First-principles data

Q: What does r²SCAN give for cadmium borohydride (Cd(BH4)2) [P42nm, #102]?
A: The density is 2.26 g/cm³.

Q: What does r²SCAN give for B2InNbO6 [Pmn21, #31]?
A: The density is 3.83 g/cm³.

Task: estimate the r²SCAN result for Fe2Ga [P-62m, #189] (remark: elastically unstable).
Answer: density 7.99 g/cm³

As measured, GdAlO3 (perovskite, Pnma) has a density of 7.44 g/cm³ (from unit-cell volume).
Q: What does r²SCAN give for gadolinium aluminate (GdAlO3) [Imma, #74]?
A: The density is 7.49 g/cm³.

Task: estimate the r²SCAN result for Au3Ge4La2Mn [P-4m2, #115].
Answer: density 9.67 g/cm³

Q: What does r²SCAN give for Ba12Ca6Sr [R-3, #148]?
A: The density is 2.96 g/cm³.

Task: estimate the r2SCAN+U result for BaCoIrO6 [P312, #149].
Answer: density 6.36 g/cm³

Q: What does r²SCAN give for Ba3Pd2In4 [C2/m]?
A: The density is 6.50 g/cm³.

Task: estimate the r2SCAN+rVV10 result for hafnium tritelluride (HfTe3) [Cmcm, #63] (remark: elastically unstable).
Answer: density 7.88 g/cm³

Q: What does r²SCAN give for AlInV4 [P4/mmm, #123]?
A: The density is 6.27 g/cm³.

Q: What does r2SCAN+U give for FeMoF5 [C2/c]?
A: The density is 4.05 g/cm³.

Q: What does r²SCAN give for Pt2TiV [P4/mmm, #123]?
A: The density is 13.7 g/cm³.

Task: estimate the r²SCAN result for Mn3Se2Te2 [C2/m, #12] (remark: elastically unstable).
Answer: density 5.88 g/cm³

Q: What does r2SCAN+rVV10 give for C12H8MoN2O4Zn [P21/m] (remark: elastically unstable)?
A: The density is 2.36 g/cm³.

Q: What does r²SCAN give for La2MgIr3Al4 [P-4m2] (remark: elastically unstable)?
A: The density is 8.32 g/cm³.

Task: estimate the r²SCAN result for MgPdPtGa [F-43m].
Answer: density 11 g/cm³

Q: What does r2SCAN+rVV10 give for At2OTa [C2/m, #12]?
A: The density is 8.99 g/cm³ and the formation energy with spin-orbit coupling is -1.188 eV/atom.

Q: What does r2SCAN+rVV10 give for BiNi2S [Pmma, #51] (remark: elastically unstable)?
A: The density is 8.48 g/cm³.

Q: What does r²SCAN give for CuO6RhTe [P-31c, #163]?
A: The density is 6.63 g/cm³.

Task: estimate the r²SCAN result for CrNi12Ti3 [P4/mmm, #123].
Answer: density 8.26 g/cm³

Task: estimate the r²SCAN result for LaPdSr2 [P4/nmm, #129].
Answer: density 4.15 g/cm³

Q: What does r2SCAN+U+rVV10 give for NaFe2(SO3)2(OH)·H2O [P-1, #2]?
A: The density is 3.06 g/cm³.

Q: What does r²SCAN give for F8NpRb3 [I4/mmm, #139]?
A: The density is 4.67 g/cm³.

Task: estimate the r²SCAN result for Ba2SrAu [Cmcm].
Answer: density 5.03 g/cm³

As measured, FeTiO3 (ilmenite, R-3) has a density of 4.8 g/cm³ (average for mineral).
Task: estimate the r2SCAN+U result for iron(II) titanate (FeTiO3) [P1, #1].
Answer: density 4.74 g/cm³

Task: estimate the r²SCAN result for BaBiC2O6 [C2/c, #15].
Answer: density 5.15 g/cm³

Q: What does r2SCAN+rVV10 give for C12H20Ca2CuN6O22 [P-1, #2]?
A: The density is 2.10 g/cm³.

Q: What does r²SCAN give for Ba3La2MoO9 [P-3m1, #164]?
A: The density is 5.96 g/cm³.

Task: estimate the r²SCAN result for MnN2Sc [C2/m, #12] (remark: elastically unstable).
Answer: density 5.13 g/cm³

Task: estimate the r²SCAN result for O6RhSr2Zr [P-1, #2].
Answer: density 5.98 g/cm³

Task: estimate the r²SCAN result for Ga5Ni2Sc5 [C2/m, #12].
Answer: density 5.51 g/cm³

Q: What does r²SCAN give for TbTc2 [P63/mmc, #194] (remark: elastically unstable)?
A: The density is 10.7 g/cm³.